First-principles data

Calculations on substitutional Fe on the Si site (Fe_Si) in Mg₂GeSiN₄ (#31) (1 in 4) with r2SCAN meta-GGA yield a unit-cell edge length a of 6.212 angstrom, a lattice constant b of 5.733 angstrom, a unit cell dimension c of 5.065 angstrom, a ⟨dNN⟩ (dopant site, 4-fold coordination) of 1.885 angstrom and a lattice volume change on a per-atom basis of 1.429 %.

Calculations on Ca₂ScPd₄Ge₃ (#115) with DFT (PBEsol) yield an E_f of -0.79 eV per atom.

With PBEsol+DMFT, we obtain for Sc substituting for Co in B2 CoGa (Pm-3m) (1 in 16) a largest long-lived d-shell local moment in the paramagnetic state of 0.305 μB and a largest equal-time local magnetic moment of any d shell of 1.388 μB.

Calculations on a (101)-oriented surface of Rb₂TeBr₄I₂ (#87) (12.7 Å film) with DFT (PBEsol) yield an ionization potential (IP) of 5.88 eV.

With DFT-LDA, we obtain for a (010)-oriented surface of Rb₂PdO₂ (#71) (12.3 Å film) an ionization potential (IP) of 2.48 eV.

With vdW-DF2, we obtain for TiMnSe₄ (#12) a magnetization M of 0.47 μ_B/atom.

With PBEsol+DMFT, we obtain for a sheet of ZrTi₂Te₆ (#162) (1 layer) a largest long-lived d-shell local moment in the paramagnetic state of 0.118 μB, a largest equal-time local magnetic moment of any d shell of 1.519 μB and a QP mass enhancement of 1.129.

Calculations on a neutral Sn-site vacancy (V_Sn) (site 7 of 7) in Sn₇Ge₄Si (#156) (36-atom cell, from the pure elements) with SevenNet-0 (machine-learned potential) yield a defect formation enthalpy ΔHf of 1.38 eV.

With DFT (PBEsol), we obtain for a (001)-oriented surface of Ti₅Ni₆Al (#71) (17.9 Å film) a workfunction of 4.09 eV.

Calculations on Hf substituting for Ti (next to 2 C and 4 N) in Ti3Nb2CN4 (C2/m) (16.7% Hf) with r2SCAN meta-GGA yield a unit-cell edge length a of 10.31 angstrom, a lattice constant b of 3.071 angstrom, a unit cell dimension c of 7.570 angstrom, a ⟨dNN⟩ (dopant site, 6-fold coordination) of 2.199 angstrom and a lattice volume change on a per-atom basis of 2.272 %.

Calculations on CoNiCu₂ (#156) with r2SCAN meta-GGA yield a density of electronic states g(E) within roughly 0.4 eV on either side of the Fermi level of 0.631 states/eV per atom, a spin polarization P close to the Fermi level of -44.71 % and a highest spin magnetic moment among all atomic sites of 1.901 μB.

With PET-OMAD-S (machine-learned potential), we obtain for a (110)-oriented surface of Y₃AgZn₂ (#123) (5.0 Å film) an E_surf of 1.01 J m-2.

Calculations on a (100)-oriented surface of InGa₃ (#139) (8.1 Å film) with HSE06 hybrid DFT (remark: doubtful: it includes the strain energy of another functional's geometry) yield an E_surf of 0.51 J m-2.

Calculations on a (100)-oriented surface of YRh₂Sn (#139) (11.1 Å film) with TM (remark: doubtful: it includes the strain energy of another functional's geometry) yield an E_surf of 1.53 J m-2.

Calculations on the (110) surface of Co2NiCu2 (I4mm) (6.9 Å film) with r2SCAN meta-GGA yield a workfunction of 4.54 eV.

Calculations on Li substituting for Ni in ScMnNi4 (F-43m) (1 in 16) with vdW-DF2 (remark: doubtful: it includes the strain energy of another functional's geometry) yield a substitutional energy of 0.30 eV.

Calculations on substitutional F on the Cl site (F_Cl) (site 2 of 2) in Na₂AgPbCl₆ (#146) (1 in 24) with DFT-LDA (remark: doubtful: it includes the strain energy of another functional's geometry) yield a substitutional energy of -1.24 eV.

With DFT-LDA, we obtain for a (11-20)-oriented surface of AlGeO₃ (#162) (9.7 Å film) an electron affinity (EA) of 5.47 eV.

Calculations on a neutral H interstitial defect (Hᵢ) in ScAgGa (#187) (36-atom cell, from the pure elements) with r2SCAN meta-GGA yield a defect formation enthalpy ΔHf of 0.13 eV.

With DFT (PBEsol), we obtain for PbCdZn₂Se₄ (#82) a V/N of 27.2 A^3/atom.

Calculations on Y2TaNb3Ge4 (C222) with PET-OMAD-S (machine-learned potential) yield a V/N of 19.0 A^3/atom.

Calculations on a sheet of La₂SeF₂Cl₂ (#166) (1 layer) with rVV10 yield an average electron effective mass of 0.91 m₀.

With DFT-LDA, we obtain for a (100)-oriented surface of cadmium diarsenide (#33) (10.3 Å film) an ionization potential (IP) of 4.79 eV.

Calculations on a (10-10)-oriented surface of hR24-tungsten triboride (#166) (7.5 Å film) with WC yield a workfunction of 5.52 eV.